## Al7 In1 N8 in Cm, Pb_Al, ordered alloy, lattice site 2a, coordination shell N ×4 at avg. 1.91 Å, Δμ(Pb) = 0 eV, Δμ(Al) = -3.06 eV w.r.t. the pure elements
r2SCAN with HSE06 band edges results
remark: not checked against measurements
defect formation energy of the +1 charge state for EF at the valence band edge: 0.41 eV
defect formation energy of the 0 charge state for EF at the valence band edge: 3.37 eV
defect formation energy of the -1 charge state for EF at the valence band edge: 6.66 eV
defect formation energy of the -2 charge state for EF at the valence band edge: 12.17 eV
defect formation energy E^f for a mid-gap Fermi level: 2.68 eV

## alpha-quartz SiO2 in P3221, F_O-S_O complex, net spin moment: 1 μB for charge 0, 0 μB for charge -1, metastable defect configuration for charge 0
hybrid DFT (HSE06) results
remark: it has rearranged away from the named sites; one charge is never the lowest (negative U); one vibration describes it poorly; such barriers missed their lab check, and real ones can be far lower
classical thermal barrier for electron capture from the 1D configuration-coordinate model, starting charge state 0: 0.01 eV
ΔEb for e⁻ capture (Marcus), initial charge state 0: 0.08 eV

## BaF2(111), top Ba atom (originally bonded to 7 F) carrying 1 Me2amd (the surface has 1 F fewer; Me2amd = N,N'-dimethylacetamidinate), 1.48 nm^2 surface supercell
r2SCAN+rVV10 results
Bader partial charge on the barium atom: 1.69 e
total Bader charge of the ligands: -0.82 e
Δz of the Ba atom (positive outward): 0.09 Å
minimum Ba-surface bond length: 2.65 Å
number of remaining Ba–surface bonds: 6

## extra Au atom in fluorosilicate glass (SiOF) with 7% F, +2 charge state, Fermi level at the middle of the gap, averaged over supercells using the most stable site in each
PBEsol on r2SCAN geometries results
remark: not checked against measurements; the glass is a bond-switching model
solution energy referenced to bulk Au: 7.18 eV
E_sol (ref. free Au atom): 3.45 eV

## manganese-doped R3m InGaZnO4 with a dopant concentration of 1.4×10²¹ cm⁻³ (11.1% of the gallium sites), crystal with separate Ga and Zn layers, neutral dopants in a periodic supercell, undoped r2SCAN lattice parameters, without SOC
DFT (r2SCAN) results
remark: not checked against measurements
dopant scattering strength for electrons 1.51 eV from the band edge at scattering vector 0.73 Å⁻¹, as rms matrix element times cell volume: 52 eV Å³

## O6 Pb2 Ti1 Zr1 in R3m, Mo_Pb, site 3a, first coordination shell 9 × O, average site–O distance 2.77 Å
DD-RSH-CAM results
remark: this charge state isn't settled
Mo–O nearest-neighbour bond length for charge -3: 2.11 Å
Mo displacement from the ideal lattice site, charge state -3: 1.35 Å

## hydroxylated monoclinic-HfO2(-111) carrying 2.3 terminal and 2.3 bridging OH/nm², after 4.6/nm² substitutions of F for OH, one impact of a neutral 50 eV Ar atom, 0° incidence (along the normal), aimed 0.1 Å from the top Hf atom, passing an F 0.6 Å above the top at 1.88 Å and an Hf 0.4 Å below the top at 0.10 Å, slab temperature 0 K, at the time the force on the projectile peaks
r2SCAN+rVV10 on r2SCAN geometries results
remark: not checked against measurements; the pseudopotentials make the closest collision's repulsion too high; one trajectory, not a mean
potential energy change ΔE_pot from the resting slab and far-off projectile: 41.35 eV

## O1 Zn1, Rh_Zn, ground-state structure at each charge state q
hybrid DFT (HSE06) results
remark: not checked against measurements
lowest diagonal component of the elastic dipole tensor in its principal axes, for charge state +2 and a Fermi level at the valence band edge (positive if it swells the crystal): 5.5 eV
elastic dipole P_mid (intermediate eigenvalue, positive for outward expansion of the crystal), charge +2, EF = VBM: 8.8 eV
maximum principal elastic dipole, charge +2, EF − E_VBM = 0 (positive for expansion): 14.1 eV

## Ga1 P1, Te_P-V_Ga complex, charge -1, spin 1/2, about Cs symmetry, nucleus: Ga with 4 P at 2.35 to 2.38 Å, 2.35 Å from the atom with the most spin
hybrid DFT (HSE06) results
remark: the isotropic part lacks core polarization
gallium-69 contact hyperfine constant: -48.0 MHz
⁶⁹Ga anisotropic hyperfine parameter b (A∥ = a + 2b): -1.51 MHz

## amorphous In-Ga-Zn-O (In:Ga:Zn = 4:1:1), O atom (bonded to 4 In; 3.30 Å from the defect) at an O vacancy (charge +2; the missing O was bonded to 3 In and 2 Zn; nearest metals In at 2.3 Å, Zn at 2.5 Å, In at 2.5 Å, Zn at 2.5 Å and In at 2.6 Å)
DFT (r2SCAN) results
remark: such values missed their lab check; a learned potential made the glass; includes a lasting rearrangement of the glass
C_Q(¹⁷O): -2.15 MHz
quadrupolar asymmetry parameter ηQ: 0.87

## 4H-SiC in P63mc, Mo on Si's site, 4H polytype, charge 0, spin 1, on the quasi-cubic site of Si, about C3v symmetry, nucleus: Si with 4 C at 1.87 to 1.90 Å, 3.04 Å from the atom with the most spin, mean of 3 alike
PBEsol on HSE06 geometries results
integrated spin magnetization in the atom's Voronoi volume: 0.021 electrons

## a-Y2Si2O7, one triplet O2 molecule, most stable site in a single supercell, center 2.59 Å from the nearest unperturbed host atom, shortest guest–host distance d(O–O) = 2.69 Å, static
r2SCAN+rVV10 results
remark: a learned potential made the glass; the search can miss sites where the gas takes an electron or reacts
molecular Bader charge: -0.08 e
retained fraction of the free molecule's spin moment, m/m_free: 0.97
internuclear distance of the molecule's bond: 1.226 Å
maximum atomic displacement of the glass: 0.15 Å
glass strain energy: 0.07 eV

## m-phase HfO2(001) on an amorphous SiO2 layer, O atom (bonded to 3 Hf at 2.05 to 2.12 Å; 0.3 Å from the defect's centre; 3.1 Å into the monoclinic HfO2 from the interface) at an O vacancy (charge +2; 3.4 Å into the monoclinic HfO2 from the interface) in a stack
hybrid DFT (HSE06) results
remark: one small model of the interface; atoms move off their sites; the defect has rebonded away from its first site
IAO-derived net atomic charge q(O) in the ground state: -0.77 e

## bare GaN(10-10), band of the C-H stretch of CH3 bonded to N (one mode per cell) at the reacting site after the step Hf(NMe2)4 → Hf(NMe2)3* + NMe2*, 1.0 nm² cell
r2SCAN+rVV10 results
remark: the product may have lower forms
wave number (harmonic): 3092 cm^-1
band position with Morse anharmonic correction: 2965 cm^-1
harmonic frequency ω of the deuterated analog (D for H): 2284 cm^-1

## gas-phase chlorination of molybdenocene dihydride by SiCl4 to Cp2Mo(H)Cl, with SiHCl3 as coproduct
r2SCAN-D4//ωB97X-D3(BJ) results
remark: not checked against measurements
enthalpy of reaction at 298 K: 25.9 kJ mol⁻¹

## bare CoSi2(111), ending in a Si-Co-Si trilayer, ordered monolayer of the amine C12H27N (R-NH2 → RNH2*, R = dodecyl)
optB88-vdW on rev-vdW-DF2 geometries results
remark: not checked against measurements; a small difference, which magnifies errors; at one density or more, not every molecule is bonded to the surface
ΔE_rxn per additional molecule for a coverage change from 3.28 to 4.10 nm⁻² (exothermic if negative): -1.8 eV
ΔE_rxn per additional molecule for a coverage change from 4.10 to 5.47 nm⁻² (exothermic if negative): 0.6 eV

## initially bare Cu(111), then modified (added H: 6.1 per nm²), recoil ejection of CuH from the surface, kick along the outward normal to the group CuH as a whole with ligands that it shared with its neighbours, which has 9 Cu-Cu, 1 Cu-H and 2 H-Cu bonds to the surface and whose Cu lies 0.94 Å below the highest atom, 0.66 nm² cell at 0 K, one trajectory after a recoil of 5.365 eV, the departing fragment being the kicked atoms with any ligands that hung on them, less any that have broken away
r2SCAN molecular dynamics results
maximum force holding the departing fragment back: 2.21 eV/Å
rise of the departing fragment at the peak restoring force: 1.94 Å

## restructured clean m-ZrO2(001) after substituting 2 Cl for each of 0.9 O atoms per nm², reaction O(surface) + 2 HCl(g) → 2 Cl(surface) + H2O(g), 1.07 nm^2 surface supercell
RPBE//r2SCAN+rVV10 results
remark: not checked against measurements
mean reaction energy between zero coverage and this coverage: -2.03 eV

## cyclo[CCHCHCHCH] adsorbed on Si-terminated MnP-type RhSi(011) (axes b < a < c) precovered with 12.6 Si per nm², 1.58 nm² cell
rev-vdW-DF2 results
remark: the surface itself rearranges; the search may have missed a lower arrangement of the layer
net adsorbate charge (Bader partitioning of the electron density): -1.26 e
adsorbate-induced work function change: -0.16 eV
highest harmonic vibrational frequency of the adsorbate: 3133 cm^-1

## MgO in Fm-3m, N on O's site next to Na on Mg's site, charge +3, spin 1/2, about C1 symmetry, nucleus: N with 2 O at 1.36 to 1.37 Å, 3 Mg at 1.96 to 2.35 Å and 1 Na at 2.31 Å, part of the defect and with the most spin
r2SCAN on HSE06 geometries results
remark: in a test radical the isotropic part was over 25% off the all-electron value
isotropic ¹⁴N hfcc: 48.3 MHz
axial part b of the ¹⁴N hyperfine interaction (A∥ = a_iso + 2b): 35.4 MHz

## amorphous Ga-Zn mixed oxide with a molar Ga-to-Zn ratio of 1:1, Ga atom (bonded to 4 O; 3.53 Å from the defect) (the higher in coupling of 2 such) at an O vacancy with one H 2.4 Å away (charge -1; as H on metal; the missing O was bonded to 1 Ga and 2 Zn; the metals nearest to the vacant site are Ga at 1.4 Å, Zn at 1.6 Å, Zn at 1.7 Å, Ga at 3.3 Å and Ga at 3.4 Å)
DFT (r2SCAN) results
remark: such values missed their lab check; a learned potential made the glass; metals trap two of the electrons
⁷¹Ga NMR quadrupolar coupling parameter C_Q: 15.9 MHz
quadrupolar asymmetry parameter ηQ: 0.33

## θ-TaN(0001) with 1 ML NH on the bulk-continuation N sites, reaction N-H* + Ta(NtBu)(NEtMe)3 → N-Ta(NtBu)(NEtMe)2* + HNEtMe (first ligand exchange), periodic surface cell, 0.89 nm²
rev-vdW-DF2//r2SCAN+rVV10 results
remark: not checked against measurements; includes a rearrangement after desorption; its electronic state is in doubt
ΔE_des of the gaseous product: -0.13 eV

## Al1 N1, Ga_Al-Hf_Al complex, charge +1, atom: Ga with 4 N at 1.93 to 1.97 Å, part of the defect
HSE06 ΔSCF on r2SCAN geometries results
remark: such values missed their lab check, which had only other elements
Ga 2p binding energy minus that of gallium substituting for aluminum in charge state 0: 0.57 eV

## exit-channel complex of the gas-phase MoH2Cl2 + AlH3 → MoH3Cl + AlH2Cl ligand exchange, on the triplet surface
ωB97M-V//ωB97X-D3(BJ) results
remark: not checked against measurements
enthalpy relative to the separated reactants at 298 K: -173.0 kJ mol⁻¹